Calculated properties

* rhombohedral Li3CmTe3 [No. 148]: r2SCAN+rVV10 conduction-band effective mass parallel to the ab plane 16 m_0
* tetragonal La3YCu2O8 [No. 99]: r2SCAN+U Y-site Vzz 4.48 ×10²¹ V/m², EFG asymmetry parameter η at the Y site 0.00
* Y5Sn2Ge2 [Cmce]: DFT (r2SCAN) resistivity–mean free path product along the worst axis 61.4 ×10⁻¹⁶ Ω m²
* monoclinic Sr3InSn3 [No. 12]: DFT (r2SCAN) N(EF) with SOC 0.29 per eV per atom
* tetragonal Sr2Pt4SnGe3 [No. 115]: DFT (r2SCAN) Sr-4d N(EF) per eV per Sr atom 0.37, Pt-5d N(EF) per eV per Pt atom 0.30, Sn-5s N(EF) per eV per Sn atom 0.053, Sn-5p N(EF) per eV per Sn atom 0.36, Ge-4s N(EF) per eV per Ge atom 0.049, Ge-4p N(EF) per eV per Ge atom 0.42
* Y2MgGeO6 [R-3]: DFT (r2SCAN) energy separation between the two highest valence bands 0.20 eV
* tetragonal V2In [No. 139]: DFT (r2SCAN) n(V 3d) per atom summed over filled states 4.0, normalized first moment of the occupied V 3d projected density of states about EF -1.11 eV, n(In 5s) per atom summed over filled states 1.1, normalized first moment of the occupied In 5s projected density of states about EF -6.06 eV, n(In 5p) per atom summed over filled states 2.5, normalized first moment of the occupied In 5p projected density of states about EF -2.77 eV
* triclinic BaAu2SnSeS3 [No. 1]: r2SCAN+rVV10 effective electron mass at 5° to the [011] direction 0.31 m_0, effective electron mass at 6° to the [110] direction 0.45 m_0, effective electron mass at 7° to the [101] direction 0.49 m_0